First-principles data

crystal & space group & functional & D$_{calc}$ [g/cm^3] & formation energy with respect to competing phases [meV atom⁻¹] & atomization energy per atom [eV atom⁻¹] \\
\hline
Y$_{2}$O$_{2}$(CO$_{3}$) & C2/c & r2SCAN meta-GGA & 4.62 & -58 & 6.85 \\